First-principles data

Crystal & Symmetry & Case & Theory & Remark & Result & experiment \\
\hline
CaPS$_{3}$ & C2/m, No. 12 & two-dimensional crystal, 1L & PET-MAD-S 1.6+D3(BJ) (machine-learned potential) & - & formation energy -1.23 eV per atom & - \\
(100)-oriented TlPbBr$_{3}$ surface & Cmcm, No. 63 & 8.7 Å thick film & r²SCAN+rVV10 & doubtful: it includes the strain energy of another functional's geometry & surface energy 0.29 J/m² & - \\
BaAuBiSe3 & P21/m & - & HSE & - & hole mass (harmonic mean over directions) 1.209 m_e & - \\
Hf$_{5}$Ge$_{3}$ & P6$_{3}$/mcm, No. 193 & Ta at the Hf position (Ta$_{Hf}$) (15-fold site), 1 of 20 replaced & GGA-PBEsol & - & density of states within about 0.4 eV of the Fermi level 0.530 states/eV per atom & - \\
LaIr$_{4}$Se$_{8}$ & R$\bar{3}$m, No. 166 & Br at the Se position (Br$_{Se}$) (site 1 of 2), 1 of 16 replaced & vdW-DF2 & - & density of states within about 0.4 eV of the Fermi level 0.299 states/eV per atom & - \\
ordered W$_{0.875}$Mo$_{0.125}$ & Im$\bar{3}$m, No. 229 & neutral vacancy on the W sublattice (V$_{W}$) (next to 8 W), 32-atom simulation cell & r²SCAN & - & density of states within about 0.4 eV of the Fermi level 0.445 states/eV per atom & - \\
BaSr$_{2}$AlO$_{4}$F & I4/mcm, No. 140 & Y at the Sr position (Y$_{Sr}$), 1 of 8 replaced & HSE & - & computed widest gap near the Fermi level 4.826 eV; computed gap between filled and empty levels 1.095 eV; net spin moment of the cell 1 μB; largest spin moment on one atom 0.349 μB & - \\
NiAs-type CoS & P63/mmc & (10-10) surface, 8.6 Å film & rev-vdW-DF2 & - & work function 5.29 eV & CoS (P63/mmc): work function = 4.21 eV (powder, UPS) \\
PdPbF6 & R-3m & - & HSE & - & electron effective mass 0.69 electron masses & - \\
Co$_{2}$ZnSn$_{4}$ & R$\bar{3}$m, No. 166 & - & r²SCAN+rVV10 & - & volume 18.8 Å³ per atom & - \\
(001)-oriented ScNbGe surface & P4/nmm, No. 129 & 22.1 Å thick film & SCAN+rVV10 & - & computed band gap 0.00 eV & - \\
ordered PbS$_{0.5}$Se$_{0.5}$ & I4$_{1}$/amd, No. 141 & - & PET-OMat-S (machine-learned potential) & - & formation energy -0.55 eV per atom & - \\
TaRe$_{3}$S$_{4}$Te$_{4}$ & R3m, No. 160 & - & r²SCAN+SOC & - & density of states within about 0.4 eV of the Fermi level 0.393 states/eV per atom & - \\
AlSiP3 & Pnma & (100) surface, 5.9 Å film & r²SCAN & doubtful: the cells may differ in a second way, such as a distortion that only some of them made, so their differences needn't come from the stated change & ionization energy 5.41 eV & - \\
Sr$_{2}$PdO$_{4}$ & Pbam, No. 55 & - & HISS+SOC & - & computed band gap 3.06 eV & - \\
CuAl2-type AgIn$_{2}$ & - & Zr at the In position (Zr$_{In}$), 1 of 16 replaced & r²SCAN+D3(BJ)-ATM+SOC & - & density of states within about 0.4 eV of the Fermi level 0.416 states/eV per atom & - \\